interstitial-type H defect near the boundary of non-crystalline ZrO₂ on non-crystalline Al₂O₃, 0.6 Å into the amorphous Al2O3 from interface 1, bonded to 1 O at charge +1, bonded to 2 Zr at charge -1 by TASK (remark: one site in one model; a metastable level in HSE06; the same calculation in HSE06 missed its lab check) → E(0/-1) − EV, with EV of amorphous ZrO₂ 1.47 eV